Calculated properties

Task: estimate the r²SCAN+D3(BJ) result for Mg3Y3CuGe2 (P-62m).
Answer: energy of formation -0.68 eV per atom

Task: estimate the GAM result for trigonal SnLu2Cl2 (P-3m1) (remark: doubtful: it includes the strain energy of another functional's geometry).
Answer: energy of formation -0.97 eV per atom

Q: What does DFT (PBEsol) give for Y3ScO6 (R-3)?
A: The energy of formation is -3.70 eV per atom.

Q: What does DFT (PBEsol) give for trigonal FeBaTeO6 (P312) (remark: doubtful)?
A: The energy of formation is -1.71 eV per atom.

Task: estimate the DFT (PBEsol) result for rhombohedral YMg5 (R32).
Answer: energy of formation 0.02 eV per atom

Q: What does HSE06 hybrid DFT give for rhombohedral ZnSe (R3m)?
A: The energy of formation is -0.87 eV per atom.
Experimentally, ZnSe (F-43m) has a formation enthalpy of -163.18 kJ/mol.

Task: estimate the BLYP result for monoclinic PtPd3Ge2 (C2/c) (remark: doubtful: it includes the strain energy of another functional's geometry).
Answer: energy of formation -0.27 eV per atom

Q: What does r2SCAN meta-GGA give for Ba2PtSi (R3m)?
A: The energy of formation is -0.76 eV per atom.

Q: What does r²SCAN+rVV10 give for Sr3CoC3P2N (Pm)?
A: The energy of formation is -0.46 eV per atom.

Q: What does DFT-LDA give for TaNb2Al9 (C2/m) (remark: doubtful: it includes the strain energy of another functional's geometry)?
A: The energy of formation is -0.39 eV per atom.

Q: What does r2SCAN meta-GGA give for cubic RhRb3H6 (Fm-3m)?
A: The energy of formation is -0.40 eV per atom.

Task: estimate the r2SCAN meta-GGA result for monoclinic Sc2YH3I6 (Cm) (remark: doubtful: it includes the strain energy of another functional's geometry).
Answer: energy of formation -1.31 eV per atom

Task: estimate the HSE06 hybrid DFT result for CoCuSn4 (P4/mmm) (remark: doubtful: it includes the strain energy of another functional's geometry).
Answer: energy of formation 0.09 eV per atom

Q: What does r2SCAN meta-GGA give for orthorhombic Ga2Al2InAu3Ca2 (I212121)?
A: The energy of formation is -0.59 eV per atom.

Q: What does DFT (PBEsol) give for RbIrTe2 (R-3m)?
A: The energy of formation is -0.51 eV per atom.

Task: estimate the r2SCAN meta-GGA result for cubic PtMgLiSb (F-43m).
Answer: energy of formation -0.66 eV per atom

Task: estimate the MS-B86bl result for tetragonal Au3Ca2Sr (P4/mmm) (remark: doubtful: it includes the strain energy of another functional's geometry).
Answer: energy of formation -0.71 eV per atom

Task: estimate the r²SCAN+D3(BJ) result for monoclinic ordered Ta0.5Nb0.5S2 (C2/m).
Answer: energy of formation -1.27 eV per atom

Q: What does BLYP give for orthorhombic ordered Sb2Se1.5Te1.5 (Immm) (remark: doubtful: it includes the strain energy of another functional's geometry)?
A: The energy of formation is 0.08 eV per atom.

Q: What does HSE06 hybrid DFT give for Sn2SiS4 (Cm)?
A: The energy of formation is -0.51 eV per atom.

Q: What does HSE06 hybrid DFT give for rhombohedral Zn2Co3Ge2 (R-3m) (remark: doubtful: it includes the strain energy of another functional's geometry)?
A: The energy of formation is 0.09 eV per atom.

Task: estimate the DFT (PBEsol) result for orthorhombic ordered ZnTe0.5Se0.5 (Pmc21).
Answer: energy of formation -0.51 eV per atom

Task: estimate the rev-vdW-DF2 result for Sn3S4Se2 (C2/m).
Answer: energy of formation -0.45 eV per atom

Q: What does r2SCAN meta-GGA give for cubic ReEuBa2O6 (Fm-3m) (remark: not the ground state; doubtful: it includes the strain energy of another functional's geometry)?
A: The energy of formation is -2.76 eV per atom.